{"compound": "N-Nb2O5", "space_group": "C2/m", "system": "-2.4% biaxial strain in the (001) plane", "method": "r²SCAN", "remark": "doubtful: the cell isn't fully relaxed", "strain-induced change in total energy [meV atom⁻¹]": 20.23, "average in-plane stress (tensile positive) [GPa]": -9.532}
{"compound": "hafnium silicon selenide", "space_group": "No. 129", "system": "-1% biaxial strain in the (100) plane", "method": "GGA-PBEsol", "strain-induced change in total energy [meV atom⁻¹]": 2.366, "average in-plane stress (tensile positive) [GPa]": -2.414}